Computed values

PBEsol gives MgSc2Zn (Fm-3m) a lowest Γ-point phonon frequency excluding acoustic modes (imaginary reported as negative) of 128.9 cm-1, an electron-phonon coupling constant λ of 0.282 and a mean free path of electrons at 300 K of 3.568 nm.
PBEsol gives Sr5SeS3Te (Cm) (remark: doubtful) an electron effective mass m* of 0.39 m0.
M06-SX predicts that CdB2PbO6 (R-3) (+1.2% equibiaxial strain in (10-10)) has a calculated band gap of 3.25 eV.
SCAN+rVV10 gives BaAgGaSn2 (I-4m2) (remark: doubtful: it includes the strain energy of another functional's geometry) a ΔEf of -0.48 eV/atom.